Simulation summary

Crystal  Case  Functional  Remark  Result
Rh(MeCp)(chd) adsorbed on Rh(211) precovered with 7.9 O per nm²  1.78 nm² cell, chd: 1,3-cyclohexadiene  rev-vdW-DF2  the layer rearranges into a higher form than its reference, and a lower one may exist; an adsorbate's ring lies on the surface, and has nearly left its metal  net adsorbate charge (Bader partitioning of the electron density) 0.32 e; work function shift upon adsorption -0.74 eV; highest adsorbate normal-mode frequency (harmonic approximation) 3089 1/cm
Hf(MeCp)2(NH) adsorbed on Hf/N-terminated HfN(100)  -  rev-vdW-DF2  an adsorbate's ring lies on the surface, and has nearly left its metal  net adsorbate charge (Bader partitioning of the electron density) -1.09 e; work-function difference between the surface with and without the adsorbate, one adsorbate per 1.54 nm² -0.12 eV; highest adsorbate normal-mode frequency (harmonic approximation) 3416 1/cm
SiHI2(ads) on Si-terminated t-WSi2(112) (F precoverage = 14.5 nm⁻²)  periodic surface cell of 1.24 square nanometres  rev-vdW-DF2  the surface itself rearranges; the layer rearranges into a higher form than its reference, and a lower one may exist; the layer has a lower arrangement that the search missed; may include a further rebuilding of the surface  net adsorbate charge (Bader partitioning of the electron density) 0.16 e; work function shift upon adsorption -0.47 eV; highest adsorbate normal-mode frequency (harmonic approximation) 2127 1/cm
CO2 adsorbate on bixbyite Y2O3(111) bearing 3.1 bridging F per nm² from fluorination  molecularly adsorbed at 0.52 per nm²  r2SCAN+rVV10  -  Bader net charge on the adsorbed molecule or its fragments -0.33 e; change in vacuum level on adsorption 0.43 eV
SiCl4 on Co/Si-terminated CoSi(100) with 3.2 Me-amd nm⁻² preadsorbed  1.56 nm² cell, Me-amd: N,N'-dimethylacetamidinate  rev-vdW-DF2  the layer has a lower arrangement that the search missed  net adsorbate charge (Bader partitioning of the electron density) -0.01 e; work function shift upon adsorption 0.02 eV; highest adsorbate normal-mode frequency (harmonic approximation) 590 1/cm
H atom adsorbed on Ru(0001) at a H precoverage of 9.8 nm⁻²  periodic surface cell of 1.02 square nanometres  rev-vdW-DF2  -  net adsorbate charge (Bader partitioning of the electron density) -0.23 e; work function shift upon adsorption -0.01 eV; highest adsorbate normal-mode frequency (harmonic approximation) 1124 1/cm
CHCHCHCH adsorbate on Ni2Al3(10-11), Al-terminated  -  rev-vdW-DF2  -  net adsorbate charge (Bader partitioning of the electron density) -2.55 e; work-function difference between the surface with and without the adsorbate, one adsorbate per 1.21 nm² 0.17 eV; highest adsorbate normal-mode frequency (harmonic approximation) 3046 1/cm
EtOH adsorbed on fluorinated α-Al2O3(1-102), with 8.2 terminal F and 8.2 bridging F per nm²  molecularly adsorbed at 0.82 per nm²  r2SCAN+rVV10  the surface is metastable, as it has a lower form; a bond of the surface opens  Bader net charge on the adsorbed molecule or its fragments 0.04 e; change in vacuum level on adsorption -2.19 eV
Zr(NEtMe)4 adsorbed on bare Si0.5Ge0.5(100), with buckled dimers (p(2×2))  molecularly adsorbed at 0.41 per nm²  r2SCAN+rVV10  partly dissociated, with a bond stretched by over 18%; one random arrangement of the alloy  Bader net charge on the adsorbed molecule or its fragments -0.32 e; change in vacuum level on adsorption -0.97 eV
Ti(CH3)2Cp2 adsorbed on Si-terminated C54-TiSi2(111) precovered with 13.2 H per nm²  periodic surface cell of 1.82 square nanometres  rev-vdW-DF2  the surface itself rearranges; the layer rearranges into a lower form than its reference; the layer has a lower arrangement that the search missed; the search may have missed a lower arrangement of the layer; may include a further rebuilding of the surface  net adsorbate charge (Bader partitioning of the electron density) -0.03 e; work function shift upon adsorption 0.09 eV; highest adsorbate normal-mode frequency (harmonic approximation) 3163 1/cm
Ni(CO)4 on Ni-terminated δ-Ni2Si(100) (b < a < c setting) with 4.8 I nm⁻² preadsorbed  periodic surface cell of 1.05 square nanometres  rev-vdW-DF2  the layer rearranges into a higher form than its reference, and a lower one may exist; it may split as it lands  net adsorbate charge (Bader partitioning of the electron density) -0.66 e; work function shift upon adsorption 0.25 eV; highest adsorbate normal-mode frequency (harmonic approximation) 2072 1/cm
SiMe4 adsorbed on bare β-Si3N4(0001)  molecularly adsorbed at 0.67 per nm²  r2SCAN+rVV10  the surface is metastable, as it has a lower form; at best metastable, as a reacted form is lower in r2SCAN+rVV10  Bader net charge on the adsorbed molecule or its fragments 0.05 e; change in vacuum level on adsorption -0.99 eV